Simulation summary

We ran r2SCAN+rVV10 on a free-standing (111) film of 6 cation layers cut from polar orthorhombic (Pca21) HfO2 (polar axis c, 1×2 cell, with 2 × (OH⁻ added on the positive face and H⁺ added on the negative face), doped with 2 Al for Hf and 1 O vacancy per 90 Å² cell, dopants in the middle layers) (remark: not checked against measurements) and found that its mean effective coordination number of Al is 5.1, its mean bond length of Al is 1.922 Å, its mean Bader charge of Al is 2.51 e, its shortest distance from Al to Al is 3.90 Å, its shortest distance from Al to O vacancy is 2.47 Å and its mean change in the bond vectors far from the dopants is 0.02 Å.